Q: What does r²SCAN+rVV10 give for K2GeAs2 (Ibam, orthorhombic)?
A: The difference 1/ε∞ − 1/ε0 behind the cooling is 0.0650.

Q: What does r2SCAN meta-GGA give for RbGeAs (P63mc)?
A: The difference 1/ε∞ − 1/ε0 behind the cooling is 0.0215.

Task: estimate the r2SCAN meta-GGA result for Li2ZnSe2 (R3m, rhombohedral).
Answer: difference 1/ε∞ − 1/ε0 behind the cooling 0.0805